PBEsol predicts that Ga2Al2PN3 (Pmm2) has a min. optical phonon freq. at Γ (imag. as negative) of 114.6 cm-1. LDA predicts that Au₂Sn (I4/mmm) has an average volume per atom of 18.9 Å³/atom. HSE06 gives Ag₂I₄Pb (C2/m) a theoretical electronic band gap of 3.11 eV. PBEsol gives AlAsPSc (Cc) (remark: without LO-TO splitting) a highest Γ-point phonon frequency of 395 cm-1. PBEsol gives O₅Sr₄Zn (I4/mmm) a bulk modulus B_0 of 91 GPa. HSE06 gives Ca₂GaPd₃ (R-3m) (remark: without LO-TO splitting) a highest Γ-point phonon frequency of 230 cm-1. PET-OMat-S (machine-learned potential) predicts that Lu2Ti2O7 (C2/m) (+3% uniaxial strain along [001]) has a strain energy E_s of 5.092 meV per atom and a uniaxial stress (tension positive) of 3.845 GPa. RS-DDH predicts that BaTaNbO6 (Cm) (+0.75% uniaxial strain along [001]) has a theoretical electronic band gap of 6.06 eV. PBEsol+D3(BJ)+SOC predicts that cesium bisulfide (P2₁/m) (+1% (010) biaxial strain) has a theoretical direct band gap of 2.976 eV. r²SCAN+D3(BJ) predicts that SiS2 (Pna21) has an ε_∞ (isotropic average) of 4.959 and a direction-averaged n(0) of 2.227. PET-OMAD-S (machine-learned potential) gives HfZrTiS2Se4 (Cm) (remark: doubtful: it includes the strain energy of another functional's geometry) an alloy formation enthalpy from the C2/m parent compounds Hf₂TiS₂Se₄ and Zr₂TiS₂Se₄ of -0.029 meV per atom. LDA gives AlAuI₄ (I-4) a directionally averaged hole effective mass (harmonic mean) of 0.550 mₑ. SevenNet-0 (machine-learned potential) gives Hf₂PdSi₂ (Immm) a min. optical phonon freq. at Γ (imag. as negative) of 85.44 cm-1. rVV10 predicts that Cu2VS4 (P-42m) (+2.4% biaxial strain in the (001) plane) has a density of states within about 0.2 eV of the Fermi energy of 0.807 states/eV per atom, a strain energy E_s of 7.369 meV per atom and a mean biaxial stress (tension positive) of 2.164 GPa. r²SCAN0 gives N₂OZr₂ (I4/mmm) ((001) biaxial strain, ε_∥ = +1.6%, ε_⊥ = 0) a theoretical direct band gap of 4.011 eV. HSE06 predicts that AgInMg₂Se₄ (I-42m) ((100) biaxial strain, ε_∥ = +1.5%, ε_⊥ = 0) has a theoretical direct band gap of 2.075 eV, a strain energy E_s of 3.809 meV per atom and a mean biaxial stress (tension positive) of 1.442 GPa. WC gives W2IrPt (I4/mmm) (remark: doubtful: it includes the strain energy of another functional's geometry) a structural energy difference relative to the Pmm2 form of 48.67 meV per atom. r²SCAN+rVV10 predicts that Co₆TaW (P4/mmm) has an average volume per atom of 11.4 Å³/atom. HISS gives potassium hexafluororuthenate(V) (R-3) an average volume per atom of 22.8 Å³/atom. r²SCAN+SOC gives ordered Hf₀.₅Zr₁.₅Pd (P4mm) (under 4 GPa) a density of states within about 0.2 eV of the Fermi energy of 0.625 states/eV per atom. BLYP gives AuNb₆Rh (Pm-3) an average volume per atom of 18.3 Å³/atom. LDA predicts that TiRhAl2 (I4/mmm) (at 4.5 GPa) has a density of states within about 0.2 eV of the Fermi energy of 1.028 states/eV per atom, a mean Fermi velocity ⟨v_F⟩ of 2.008 10⁵ m/s, a spin polarisation of the electronic states near the Fermi level of 67.34 % and a largest atomic spin magnetic moment of 0.893 μ_B. PBEsol gives Bi₂PS₃Sc₆ (C2/m) a θ_D^el of 360.3 K. WC predicts that KLiNaSe₄V (I-4) has an enthalpy of formation of -0.92 eV per atom.